{"compound": "silicon (100)-(2×1) with a single hydrogen on each dimer atom", "system": "etch step (*Si)SiF3 + HF(g) → *SiH + SiF4(g) (HF breaking the last Si-Si back bond; once the site has reacted with 2 HF), 1.18 nm² cell", "method": "ωB97M-V//r²SCAN+rVV10", "remark": "not checked against measurements", "adsorption energy before reaction (negative if bound) [eV]": -0.26, "reaction energy (from the separated reactants to the separated products) [eV]": -1.46, "reaction energy (from the separated reactants to the adsorbed products, before desorption) [eV]": -1.76, "desorption energy of the gaseous product [eV]": 0.30}
{"compound": "an extra Rh atom in amorphous Si3N4", "system": "Fermi level at mid-gap", "method": "r²SCAN+rVV10 on r²SCAN geometries", "remark": "not checked against measurements; a learned potential made the glass; no lower charge was tried; the guest binds to a flaw of the glass in some cells", "most stable charge state [e]": -1}
{"compound": "fcc Cu(111) / W-terminated W5Si3-type W5Si3(110) junction", "system": "listed from the bottom up, matched at 12:2 surface cells, strained by up to 1.8%, close-packed rows parallel", "method": "LAK + Landauer transport", "remark": "the same calculation in r2SCAN missed its lab check on sharp joins of pure metals; an idealized interface; a lower structure may exist", "specific resistance [fΩ m²]": 2.65, "mean electron reflection probability (incident from the lower Cu) [%]": 78.2, "mean electron reflection probability (incident from the upper W5Si3) [%]": 50.9, "Landauer conductance per area [×10¹⁵ S/m²]": 0.2433}
{"compound": "monoclinic Hf0.5Zr0.5O2 (P21/c) with 6.25% of its metal sites occupied by Si and 1.56% of its O sites empty, the vacancies being uncompensated", "system": "stress-free, one quasi-random Hf15Zr15Si2O63 cell", "method": "HSE06", "remark": "not checked against measurements", "calculated band gap (counting any defect levels) [eV]": 3.68}
{"compound": "amorphous In-Ga-Zn oxide (In:Ga:Zn = 1:3:6)", "system": "O atom (bonded to 2 Ga and 1 Zn; 3.97 Å from the defect) at interstitial H (charge +1; as a hydroxyl; nearest metals Zn at 2.4 Å, Zn at 2.5 Å, Zn at 2.6 Å, Zn at 2.8 Å and Zn at 2.9 Å)", "method": "LAK on r²SCAN geometries", "remark": "such values missed their lab check; a learned potential made the glass; includes a lasting rearrangement of the glass", "quadrupole coupling C_Q of ¹⁷O [MHz]": 4.80}
{"compound": "gas-phase NH3 activation by MoI4 through oxidative addition to yield MoH(NH2)I4", "method": "ωB97M-V//ωB97X-D3(BJ)", "remark": "this method missed its lab check on activation energies", "activation enthalpy at 298 K (from separated reactants, singlet path) [kJ/mol]": 168.0}
{"compound": "a-InGaZnO4 model prepared by cooling at 270 K/ps", "system": "O atom (of a hydroxyl; neighbours In at 2.31 Å (which has 4 O), In at 2.40 Å (6 O), In at 2.46 Å (7 O), In at 2.57 Å (6 O); H at 0.976 Å; 0.98 Å from the defect) at interstitial H (charge -1; as a hydroxyl; nearest metals Zn at 2.3 Å, In at 2.5 Å, In at 2.6 Å, In at 2.7 Å and In at 2.9 Å)", "method": "r2SCAN", "remark": "such values missed their lab check; a learned potential made the glass; metals trap two of the electrons, and in HSE06 such forms are almost never as stable as charge +1", "quadrupole coupling C_Q of ¹⁷O [MHz]": -5.01, "field-gradient asymmetry η": 0.30}
{"compound": "a-HfO2 (6.7 OH/nm²)", "system": "reaction [I]* + HfCl4 → Cl* + [I]HfCl3* at a full inhibitor layer of iodoethane (bound by EtI → C2H5* + I*; 1.7 per nm²), less one molecule per cell,, 1.19 nm² cell", "method": "r²SCAN+rVV10", "remark": "one patch of a glass that a learned potential made", "Bader charge of the reacting I atom at the transition state [e]": -0.59, "Bader charge of the reacting Cl atom at the transition state [e]": -0.71}
{"compound": "isolated neutral Be–Si diatomic system", "system": "lowest electronic state found, head-on collision, by centre-of-mass energy", "method": "scalar-relativistic LDA", "remark": "not checked against measurements", "distance of closest approach (at 1 eV) [Å]": 1.539, "distance of closest approach (at 3 eV) [Å]": 1.437, "distance of closest approach (at 10 eV) [Å]": 1.204, "distance of closest approach (at 30 eV) [Å]": 0.896, "distance of closest approach (at 100 eV) [Å]": 0.617, "distance of closest approach (at 300 eV) [Å]": 0.422}
{"compound": "tantalum metal", "space_group": "Im-3m, cubic", "system": "in tension along [210], other stresses relaxed", "method": "PBEsol", "remark": "not checked against measurements", "engineering tensile strain at the peak stress [%]": 17.5}
{"compound": "deposition of MoSi2(s) from Mo(PF3)6(g) and 2/3 Si3H8(g), releasing 6 PF3(g) and 8/3 H2(g)", "method": "rev-vdW-DF2", "remark": "this method missed its lab check, putting depositions too far uphill", "electronic reaction energy [eV]": 1.14, "reaction free energy with each gas at 1 bar (200 °C) [eV]": -4.18, "reaction free energy with each gas at 1 bar (300 °C) [eV]": -5.18, "reaction free energy with each gas at 1 bar (400 °C) [eV]": -6.16}
{"compound": "gaseous SiMe2(OSiMe3)2⁺", "system": "doublet, cation of: octamethyltrisiloxane", "method": "ωB97X-D3(BJ)", "least positive Hirshfeld charge on one CH3 group [e]": -0.07, "most positive Hirshfeld charge on one CH3 group [e]": 0.29, "least positive Hirshfeld charge on one Si atom [e]": 0.45, "most positive Hirshfeld charge on one Si atom [e]": 0.56, "least positive Hirshfeld charge on one O atom [e]": -0.35, "most positive Hirshfeld charge on one O atom [e]": -0.32}